Calculated properties

With r2SCAN+U, we obtain for triclinic Ca₃Fe₄V₆O₂₄ [P1̄, #2] a formation energy relative to the convex hull of 14 meV/atom and a density ρ of 3.46 g/cc.

With r²SCAN, we obtain for monoclinic Gd₅Ir₂ [C2/c, #15] an average Bader charge of Gd of 1.06 e and an average Bader charge of Ir of -2.66 e.

Calculations on orthorhombic SnO [Pbcm, #57] with r2SCAN+rVV10 shifted to the HSE06 gap yield a theoretical onset energy in excess of the band gap Eg of 0.61 eV, a direct-transition absorption onset at α = 10 × 10⁴ cm⁻¹ of 3.08 eV, a direct contribution to the absorption coefficient at 589 nm of 0.00 per μm and a limiting efficiency of a 0.5-micrometre-thick solar cell based on the direct absorption spectrum of 6.0 %.

With r²SCAN, we obtain for orthorhombic Ca₃AlAs₃ [Pnma, #62] a conduction-band effective mass of 0.36 m₀.